According to PBEsol, ordered GaP<sub>0.8</sub>Sb<sub>0.2</sub> (Cm) (remark: without LO-TO splitting) has a highest-frequency Γ mode without LO–TO splitting of 372 cm-1. At the r2SCAN level, a (0001) film of Cu3Sn (about 8 Å thick, with Al for the outermost Sn) shows a work function φ of 4.81 eV. According to r2SCAN+D3(BJ), the neutral tin vacancy (site 1 of 3) in Sn<sub>3</sub>GeSSe<sub>7</sub> (P3m1) (48-atom cell, from the pure elements) has an energy of formation of 2.85 eV. At the PBEsol level, SrS3 (Aea2) shows a cell volume per atom of 23.9 Å³/atom. At the PBEsol level, the neutral silicon vacancy (site 2 of 7) in SnGe<sub>4</sub>Si<sub>7</sub> (P3m1) (36-atom cell, from the pure elements) (remark: doubtful) shows an energy of formation of 0.68 eV. At the r2SCAN level, the (001) surface of CaV2O6 (C2/c) (11.1 Å film) shows a γ<sub>surf</sub> of 0.63 J/m2. At the HSE06 level, the (010) surface plane of In<sub>5</sub>N<sub>2</sub>P<sub>3</sub> (Cm) (5.8 Å film) shows a calculated minimum direct band gap of 1.546 eV. According to GW (G₀W₀@HSE06), Sn<sub>2</sub>BiTaO<sub>6</sub> (R3) has a calculated largest E<sub>g</sub> near the Fermi energy of 3.696 eV and a calculated HOMO-LUMO gap of 3.696 eV. According to r2SCAN+rVV10, a germanium dopant on a sulfur site (site 4 of 6) in NbS<sub>3</sub>-I (1 in 24) has a unit-cell edge length a of 5.013 Å, a unit-cell edge length b of 6.703 Å, a lattice constant c of 9.228 Å, a ⟨d⟩ from the doped site to its 4 NNs of 2.711 Å and a per-atom volume change ΔV/V<sub>0</sub> of 0.068 %. According to r2SCAN+rVV10, a bromine dopant on an iodine site (site 1 of 2) in CoI<sub>3</sub> (C2/m) (1 in 24) has a unit-cell edge length a of 6.638 Å, a unit-cell edge length b of 11.45 Å, a lattice constant c of 6.792 Å, a ⟨d⟩ from the doped site to its 2 NNs of 2.445 Å and a per-atom volume change ΔV/V<sub>0</sub> of -0.551 %. According to PBEsol+DMFT, an antimony dopant on a nickel site in Ni<sub>2</sub>GeO<sub>4</sub> (Fd-3m) (1 in 8) has a largest long-lived d-shell local moment in the paramagnetic state of 1.888 Bohr magnetons and a largest instantaneous d-shell magnetic moment of 1.922 Bohr magnetons. At the r2SCAN level, CaPd2GeP (Fmm2) shows a theoretical density of 6.689 g/cm^3, a mean nearest-neighbour (NN) spacing of 2.558 Å and an average distance from Pd to its 4 nearest neighbors of 2.487 Å.